| Compound | Symmetry | Case | Method | Density of states within about 0.4 eV of the Fermi level [states/eV per atom] | Energy relative to the unstrained cell [meV/atom] | Mean in-plane stress, positive in tension [GPa] |
|---|---|---|---|---|---|---|
| orthorhombic LuSe₅ | #63 | under biaxial strain of +1.5% in the (010) plane | r2SCAN+D3(BJ) | 0.525 | 4.351 | 1.465 |